Simulation summary

compound	case	functional	remark	E_seg vs. substitutional solute in bulk Rh (E_seg < 0: segregation favored) [eV]
F solute at the Σ5(310)[001] STGB in fcc Rh	Rh-site substitution at the site of greatest compression, GB area per solute 0.91 nm²	r2SCAN meta-GGA	this method missed its lab check	0.00